DFT results

In2AlP3 (P3m1)
functional: DFT-HSE06
calculated band gap: 2.03 eV

Zr4CuGaC2 (P-6m2)
functional: HSE12
calculated band gap: 0.00 eV